Calculated properties

LaTlI (space group P-3m1)
functional: SevenNet-0+D3(BJ) (machine-learned potential)
lowest q = 0 optical phonon frequency ν_opt (minus sign if imaginary): 42.91 cm^-1

Co3NiCu2 (space group No. 187)
functional: PET-OMat-S (machine-learned potential)
lowest q = 0 optical phonon frequency ν_opt (minus sign if imaginary): 61.20 cm^-1

MgAu8Ga2 (space group No. 12)
functional: PBEsol
lowest q = 0 optical phonon frequency ν_opt (minus sign if imaginary): 32.20 cm^-1

MgCd2S2Te (space group No. 156)
functional: PET-MAD-S 1.6 (machine-learned potential)
lowest q = 0 optical phonon frequency ν_opt (minus sign if imaginary): 34.37 cm^-1

BaLa2Co (space group No. 160)
functional: r²SCAN
lowest q = 0 optical phonon frequency ν_opt (minus sign if imaginary): 22.97 cm^-1

MgZr3N4 (space group No. 139)
functional: MACE-MPA-0 (machine-learned potential)
lowest q = 0 optical phonon frequency ν_opt (minus sign if imaginary): 143.6 cm^-1

NiAu8 (space group No. 139)
functional: EAM (force field)
lowest q = 0 optical phonon frequency ν_opt (minus sign if imaginary): 60.58 cm^-1

Rh5CuAl4 (space group No. 123)
functional: PBEsol
lowest q = 0 optical phonon frequency ν_opt (minus sign if imaginary): 75.79 cm^-1